The band of the scissor of CH2 bonded to C and N (mixed with the antisymmetric deformation of CH3 bonded to C; antisymmetric deformation of CH3 bonded to N; 2 modes per cell) at the reacting site after the step O-H* + Hf(NEtMe)4 → O-Hf(NEtMe)3* + HNEtMe on Si(100)-(2×1):H,OH (one of each per dimer, OH at the same end of every dimer in a row) (slab model with a cell area of 1.2 nm²) was studied in PBEsol (remark: the product may have lower forms), where its intensity-weighted average harmonic wavenumber equals 1428 cm^-1.